Simulation summary

At the transition-state theory on rev-vdW-DF2//r2SCAN+rVV10 level, MoCl5 adsorbed on a full inhibitor layer of FC6H4NH2 (bound by FC6H4NH2 + OH* → C6H5NF* + H2O; 3.6 per nm²) on a-Al2O3 with a surface OH coverage of 7.2 per nm² (surface cell area 1.11 nm²) (remark: not checked against measurements; one patch of a glass that a learned potential made; the adsorbed precursor is ionized, so this holds only at about one per cell; the slab has a lower form; with estimated vibrations) shows a k_B T² d ln k_des/dT for molecular desorption at 400 °C of 0.50 eV, a log10 of the molecular desorption rate constant in s⁻¹ at 250 °C of 11.7 and a log10 of the molecular desorption rate constant in s⁻¹ at 400 °C of 12.8.

At the rev-vdW-DF2//r2SCAN+rVV10 level, the reaction ZnEt2 → ZnEt* + Et* (ZnEt2 = diethylzinc) at a full inhibitor layer of butanethiol (bound by BuSH → C4H9S* + ½ H2; 5.6 per nm²), less one molecule per cell, on bare TiN(100) (1.78 nm² cell) (remark: not checked against measurements; other bonds change too; the inhibitors move aside, over an unknown barrier; the reference layer relaxed to a lower form; the top may be a constrained point on the way into the layer) shows an E_TS relative to the separated reactants of 0.72 eV and a shift of the transition-state energy by the inhibitor, inhibited less uninhibited surface, each at its best site of 0.44 eV.

According to r2SCAN+rVV10, the reaction Ru(tmm)(CO)3 → C7H5O3Ru* + H* (by C-H scission; Ru(tmm)(CO)3 = tricarbonyl(trimethylenemethane)ruthenium) at a full inhibitor layer of (tert-butyl)(dimethylamino)dimethylsilane (bound by SiMe2(tBu)(NMe2) → SiC8H20N* + ½ H2; 1.9 per nm²) on bare (0001) face of ruthenium (surface cell area 1.57 nm²) (remark: an unconfirmed saddle; the inhibitors move aside, over an unknown barrier) has a Bader atomic charge of the C atom taking part in the reaction, at the transition state of -0.37 e and a Bader atomic charge of the H atom taking part in the reaction, at the transition state of -0.04 e.

According to transition-state theory on HSE06-D3(BJ)//r2SCAN+rVV10, the reaction MoCl5 → MoCl4* + Cl* (opening one of the surface's Si-Si bonds) on Cl-capped silicon (100)-(2×1) surface, one Cl on each atom of the dimers (1.18 nm² slab cell, gas phase at 10 Pa) (remark: r2SCAN+rVV10 missed its lab check on sticking probabilities; a spin crossing wasn't calculated; an upper limit; the path runs on past a lower product; the product can fall back, so it assumes a further step that takes 1 s; with estimated vibrations) has a log10 of the net rate per site in s⁻¹ at 150 °C, for this reaction in the absence of competing ones of -19.3, a log10 of the net rate per site in s⁻¹ at 250 °C, for this reaction in the absence of competing ones of -18.0, a log10 of the net rate per site in s⁻¹ at 350 °C, for this reaction in the absence of competing ones of -17.2 and a log10 of the net rate per site in s⁻¹ at 450 °C, for this reaction in the absence of competing ones of -16.5.

According to optB88-vdW//r2SCAN+rVV10, the reaction O-H* + CoCp(CO)2 → O-Co(CO)2* + CpH (CoCp(CO)2 = dicarbonyl(cyclopentadienyl)cobalt) at a full inhibitor layer of acetic acid (bound by AcOH + OH* → C2H3O2* + H2O; 3.4 per nm²) on a-SiO2 with a surface OH coverage of 4.1 per nm² (surface cell area 1.45 nm²) (remark: not checked against measurements; one patch of a glass that a learned potential made; the slab has a lower form) has a reaction energy to the adsorbed products, relative to the separated reactants of 1.10 eV and a reaction energy to the fully separated products, referenced to the separated reactants of 1.21 eV.

According to rev-vdW-DF2//r2SCAN+rVV10, the reaction HfCp(OMe)3 → C8H13HfO3* + H* (by C-H scission, on the surface's metal atoms; HfCp(OMe)3 = (cyclopentadienyl)trimethoxohafnium) on bare cubic TaN(100), distorted (1.54 nm² cell) (remark: r2SCAN+rVV10 missed its lab check on barriers; a structure isn't fully relaxed; its electronic state is in doubt; the ideal slab's distortion is peculiar to this cell) has a surface reaction barrier starting from the adsorbed state of 1.29 eV and an E_TS relative to the separated reactants of -2.63 eV.

At the r2SCAN+rVV10 level, the reaction Hf(NMe2)4 → HfC8H24N4(H)* (in which the surface's O-H bond parts, with what it took from the surface in brackets; Hf(NMe2)4 = tetrakis(dimethylamido)hafnium) on monoclinic HfO2(001) (aminated, bridging NH2: 3.8 nm⁻², bridging OH: 3.8 nm⁻²) (surface cell area 1.06 nm²) (remark: this method missed its lab check on barriers; crowded by its periodic images; the slab has a lower form) shows a surface reaction barrier starting from the adsorbed state of 0.28 eV and an E_TS relative to the separated reactants of -1.27 eV.

At the transition-state theory on optB88-vdW//r2SCAN+rVV10 level, MoO2Cl2 adsorbed on a full inhibitor layer of butylphosphonic acid (bound by BuPO3H2 → PC4H10O3* + ½ H2; 5.4 per nm²), less one molecule per cell, on bare Co(0001) (1.47 nm² cell, gas at 10 Pa) (remark: not checked against measurements; it binds more strongly between the inhibitors; rates may be too high at low temperature; with estimated vibrations) shows a log10(equilibrium coverage) of the molecularly adsorbed species at 400 °C, as a fraction of sites and with reactions neglected of -6.6.

At the transition-state theory on rev-vdW-DF2//r2SCAN+rVV10 level, the reaction [C4H9S]* + MoCl5 → Cl* + [C4H9S]MoCl4 at a full inhibitor layer of butanethiol (bound by BuSH → C4H9S* + ½ H2; 6.1 per nm²) on bare W(110) (1.48 nm² cell, gas at 10 Pa) (remark: not checked against measurements; each molecule is taken to wait as the bound ion; from a constrained structure, not a true saddle; the top may be a constrained point on the way into the layer; with estimated vibrations) shows a log10 γ (γ = reaction probability per collision) at 400 °C of -22.5.

At the r2SCAN+rVV10 level, the reaction WF5* + H2 → WHF4* + HF on disordered RuO2 layer on Ru(0001), with 3.8 OH per nm² (a model of ruthenium's native oxide), carrying the product of WF6 → WF5* + F* (with further changes of bonds) (surface cell area 1.57 nm²) (remark: one patch of a glass that a learned potential made; the precursor's own reaction is doubtful) shows a zero-point vibrational energy (ZPVE) correction to the transition-state energy vs separated reactants of 0.14 eV.

According to r2SCAN+rVV10, tricarbonyl(1,3-cyclohexadiene)ruthenium adsorbed on a full inhibitor layer of butanethiol (bound by BuSH → C4H9S* + ½ H2; 6.1 per nm²) on bare (111) face of copper (surface cell area 1.48 nm²) has a minimum molecule–inhibitor H–H distance of 2.24 angstrom, a height of the precursor's Ru relative to the undisturbed layer's topmost non-H atom of 3.9 angstrom and a total Bader charge of the adsorbed molecule of -0.01 e.

According to transition-state theory on optB88-vdW//r2SCAN+rVV10, MoF6 adsorbed on a full inhibitor layer of trimethoxy(propyl)silane (bound by Si(nPr)(OMe)3 → SiC5H13O2* + CH2O* + ½ H2; 2.0 per nm²) on bare (110) face of molybdenum (surface cell area 1.54 nm²) (remark: not checked against measurements; it binds more strongly between the inhibitors; the adsorbed precursor is ionized, so this holds only at about one per cell; with estimated vibrations) has a k_B T² d ln k_des/dT for molecular desorption at 400 °C of 1.89 eV, a log10 of the molecular desorption rate constant in s⁻¹ at 250 °C of -2.9, a log10 of the molecular desorption rate constant in s⁻¹ at 400 °C of 1.2 and a log10 of the molecular desorption rate constant in s⁻¹ at 550 °C of 3.8.